Compound & Space group & Case & Method & Remark & Result & expt. \\
\hline
wurtzite AlN & P63mc & As on Al's site & DD-RSH-CAM & - & ε(2+/0) − Ev 3.95 eV; Ec − ε(2+/0) 2.45 eV; ε(0/2−) − Ev 5.18 eV; Ec − ε(0/2−) 1.22 eV & - \\
4H-SiC & P63mc & Cr on Si's site, on the 2b site with 4 C neighbours at a mean 1.89 Å & r²SCAN with HSE06 band edges & less sure for a partly filled d or f shell; a charge may not be stable; the host's gap may be too narrow; this method missed its lab check & ε(2+/+) − Ev 0.10 eV; Ec − ε(2+/+) 3.04 eV & - \\
single C atom adsorbed on a suspended 2H-MoSe₂ monolayer & - & - & rev-vdW-DF2 & the same atoms are lower as another defect; such values missed their lab check & ε(2+/+) − Ev -0.25 eV; Ec − ε(2+/+) 1.74 eV; CTL (+2/+1) w.r.t. vacuum -5.78 eV; ε(+/0) − Ev 0.56 eV; Ec − ε(+/0) 0.93 eV; CTL (+1/0) w.r.t. vacuum -4.97 eV & - \\
monoclinic ZrO2 & P21/c & Ge on Zr's site next to interstitial O, in its lowest form at each charge & r2SCAN & not checked against measurements & ε(+/0) − Ev 0.60 eV; pressure dependence of the (+1/0) level above EV, d(ET − EV)/dP 55 meV/GPa; shift per unit pressure of the (+1/0) trap depth measured from the conduction band edge, EC − ET -54 meV/GPa & - \\
bixbyite In2O3 & Ia-3 & Li on In's site, on the In site with 6 O neighbours at a mean 2.19 Å, net spin 1 μB at charge +1 and 0 μB at charge 0 & DD-r²SCAN & the same atoms are lower as another defect & ε(+/0) − Ev 1.16 eV; Ec − ε(+/0) 2.36 eV & - \\
Cl adatom on freestanding monolayer 1T-HfS₂ & - & - & HSE06 & one charge is never the lowest in HSE06 (negative U); such values missed their lab check & ε(+/0) − Ev 1.38 eV; Ec − ε(+/0) 0.80 eV; CTL (+1/0) w.r.t. vacuum -5.68 eV; ε(0/−) − Ev 0.54 eV; Ec − ε(0/−) 1.65 eV; CTL (0/-1) w.r.t. vacuum -6.52 eV & - \\
zeta-Nb₂O₅ & - & interstitial Ta & DD-RSH-CAM & a lower state may be missing; spin-orbit coupling matters here, and is left out; less sure for a partly filled d or f shell; an unsure finite-size correction; the guest may have taken a host atom's site; this method missed its lab check & ε(5+/3+) − Ev 4.09 eV; Ec − ε(5+/3+) 0.88 eV & - \\
diamond cubic Si & - & interstitial Ir, ground-state configuration in each charge state & DD-r²SCAN & - & ε(0/−) − Ev 0.60 eV; pressure dependence of the (0/-1) level above EV, d(ET − EV)/dP -23 meV/GPa; shift per unit pressure of the (0/-1) trap depth measured from the conduction band edge, EC − ET 6 meV/GPa & - \\
WS₂ (2H, freestanding monolayer, 2% biaxial compression) with Nb in place of one W atom & - & - & rev-vdW-DF2 & depends on the cell's size; a carrier spreads over the cell; such values missed their lab check & ε(0/−) − Ev 0.49 eV; Ec − ε(0/−) 1.39 eV; CTL (0/-1) w.r.t. vacuum -5.36 eV & - \\
baddeleyite-type HfO₂ & - & C replacing O, Wyckoff 4e, neighbour shell 3 × Hf + 1 × O, d_avg = 2.19 Å & DD-RSH-CAM & - & ε(4+/3+) − Ev 3.16 eV; Ec − ε(4+/3+) 3.63 eV; ε(−/2−) − Ev 4.38 eV; Ec − ε(−/2−) 2.41 eV & - \\
Si₂ON₂ & No. 36 & Na replacing Si & DD-RSH-CAM & a charge may not be stable; the host's gap may be too wide & ε(+/0) − Ev 2.90 eV; Ec − ε(+/0) 5.21 eV; ε(0/−) − Ev 2.96 eV; Ec − ε(0/−) 5.14 eV & - \\
zincblende Si₀.₅Ge₀.₅ & No. 216 & N replacing Si, ordered compound, not a random alloy, M_tot(q = +1) = 0 μB, M_tot(q = 0) = 1 μB & DD-r²SCAN & - & ε(+/0) − Ev 0.45 eV; Ec − ε(+/0) 0.65 eV & - \\
zincblende ZnSe & - & interstitial H & r²SCAN with HSE06 band edges & the host's gap may be too narrow & ε(+/−) − Ev 1.65 eV; Ec − ε(+/−) 0.77 eV & - \\
hafnon (HfSiO₄) & - & Ge replacing Si & r²SCAN with HSE06 band edges & the host's gap may be too narrow & ε(0/2−) − Ev 5.92 eV; Ec − ε(0/2−) 1.33 eV & - \\
rutile SnO2 & P42/mnm & interstitial C & r²SCAN with HSE06 band edges + a hydrogenic model with r²SCAN's band mass & a lower state may be missing; a charge may not be stable; the host's gap may be too narrow & ε(2+/+) − Ev 2.75 eV; Ec − ε(2+/+) 0.10 eV & - \\
ordered Hf₀.₅Zr₀.₅O₂ & No. 65 & Ge replacing Zr & DD-RSH-CAM & - & ε(+/0) − Ev 1.54 eV; Ec − ε(+/0) 4.91 eV; ε(0/2−) − Ev 4.82 eV; Ec − ε(0/2−) 1.63 eV & - \\
single In interstitial in bond-switching amorphous SiO₂ of ordinary density & - & average of the lowest-energy sites of the cells & DD-PBE0 on r²SCAN geometries & not checked against measurements; the glass is a bond-switching model & ε(3+/2+) − Ev 2.55 eV; ε(2+/+) − Ev 2.57 eV; ε(+/0) − Ev 7.74 eV & - \\
alpha-Si3N4 & P31c & Be on Si's site, on the 6c site with 4 N neighbours at a mean 1.73 Å & HSE06 & the host's gap may be too narrow & ε(0/−) − Ev 0.77 eV; Ec − ε(0/−) 5.37 eV; ε(−/2−) − Ev 1.63 eV; Ec − ε(−/2−) 4.50 eV & - \\
alpha-Ge & - & Os substitutional, total magnetization (μB): 0 for q = 0, 1 for q = -1 & r2SCAN & one charge would lose its carrier to a band; depends on the cell's size; this method missed its lab check & ε(0/−) − Ev 0.53 eV; Ec − ε(0/−) -0.08 eV & - \\
cuprite Cu₂O & - & W replacing Cu & G₀W₀@r²SCAN + r²SCAN relaxation energies & spin-orbit coupling matters here, and is left out; less sure for a partly filled d or f shell; a charge may not be stable; a doubtful quasiparticle; not converged with the cell's size; not checked against measurements & ε(0/−) − Ev 1.13 eV & - \\
free-standing SnO monolayer with an F adatom & - & - & r²SCAN+rVV10 & one charge is never the lowest in HSE06 (negative U); such values missed their lab check & ε(+/0) − Ev 1.33 eV; Ec − ε(+/0) 2.08 eV; CTL (+1/0) w.r.t. vacuum -4.52 eV; ε(0/−) − Ev 0.90 eV; Ec − ε(0/−) 2.51 eV; CTL (0/-1) w.r.t. vacuum -4.95 eV & - \\
ZrSiO4 & I41/amd & Bi on Zr's site & HSE06 & spin-orbit coupling matters here, and is left out; a charge may not be stable; the host's gap may be too narrow; this method missed its lab check & ε(+/0) − Ev 1.78 eV; Ec − ε(+/0) 4.67 eV; ε(0/−) − Ev 1.92 eV; Ec − ε(0/−) 4.53 eV & - \\
vacancy on an inner site of N in free-standing monolayer MoSi2N4 & - & - & dielectric-dependent range-separated hybrid r²SCAN & such values missed their lab check & ε(+/0) − Ev 1.12 eV; Ec − ε(+/0) 1.72 eV; CTL (+1/0) w.r.t. vacuum -4.90 eV; ε(0/−) − Ev 1.93 eV; Ec − ε(0/−) 0.92 eV; CTL (0/-1) w.r.t. vacuum -4.10 eV & - \\
Cl adatom on freestanding monolayer 1T-HfSe₂ & - & - & dielectric-dependent range-separated hybrid r²SCAN & a shallow level, mostly set by the cell's size; depends on the cell's size; one charge is never the lowest in HSE06 (negative U); such values missed their lab check & ε(0/−) − Ev 0.55 eV; Ec − ε(0/−) 1.51 eV; CTL (0/-1) w.r.t. vacuum -5.95 eV & - \\
zincblende GaAs & - & Cr replacing Ga, total magnetization (μB): 3 for q = 0, 4 for q = -1 & r2SCAN & this method missed its lab check & ε(0/−) − Ev 0.68 eV; Ec − ε(0/−) 0.28 eV & GaAs (F-43m): defect level above the valence band 0.79 eV (for Cr, single acceptor), defect level below the conduction band 0.63 eV (for Cr, acceptor) \\
β-Ga2O3 & C2/m & S on O's site, on the 4i site with 3 Ga neighbours at a mean 1.91 Å & HSE06 & the host's gap may be too narrow & ε(2+/0) − Ev 1.56 eV; Ec − ε(2+/0) 2.66 eV & - \\
ceria (CeO2) & Fm-3m & interstitial Cu & HSE06 & a lower state may be missing; less sure for a partly filled d or f shell; r2SCAN misplaces the host's 4f levels; the host's gap may be too narrow; this method missed its lab check & ε(3+/2+) − Ev 0.62 eV; Ec − ε(3+/2+) 3.00 eV; ε(2+/+) − Ev 1.73 eV; Ec − ε(2+/+) 1.90 eV & - \\
C & No. 227 & interstitial F & G₀W₀@r²SCAN + r²SCAN relaxation energies & a lower state may be missing; not converged with the cell's size; the host's gap may be too narrow; not checked against measurements & ε(0/−) − Ev 5.37 eV & - \\
ferroelectric NbLiO₃ & - & Zr replacing Nb & r²SCAN with HSE06 band edges & less sure for a partly filled d or f shell; the host's gap is unsure; this method missed its lab check & ε(3+/−) − Ev 1.09 eV; Ec − ε(3+/−) 3.94 eV & - \\
cubic Y₂O₃ & - & N replacing O & HSE06 & the host's gap may be too narrow; not checked against measurements & ε(3+/2+) − Ev 1.18 eV; Ec − ε(3+/2+) 4.48 eV; ε(2+/0) − Ev 1.77 eV; Ec − ε(2+/0) 3.88 eV; ε(0/−) − Ev 2.43 eV; Ec − ε(0/−) 3.22 eV & - \\
additional Ge atom in F-doped silica glass (SiOF) with 7% F & - & average of the lowest-energy sites of the cells & HSE06 on r²SCAN geometries & not checked against measurements; the glass is a bond-switching model & ε(2+/+) − Ev 2.93 eV; ε(+/0) − Ev 4.20 eV & - \\
OH on the nitrogen site in freestanding monolayer h-BN & - & - & dielectric-dependent range-separated hybrid r²SCAN & such values missed their lab check & ε(2+/0) − Ev 1.06 eV; CTL (+2/0) w.r.t. vacuum -6.79 eV & - \\